Calculated properties

Task: estimate the HSE06 + spin-orbit coupling result for electrons as charge carriers in Ag2 Al1 F5 [Immm].
Answer: S (900 K, doping 1e+18 cm⁻³) -567 uV/K, S (900 K, doping 1e+19 cm⁻³) -370 uV/K and S (900 K, doping 1e+20 cm⁻³) -183 uV/K

Task: estimate the r2SCAN result for antifluorite dimagnesium carbide.
Answer: average phonon frequency of the Mg atoms 293 1/cm and average phonon frequency of the C atoms 447 1/cm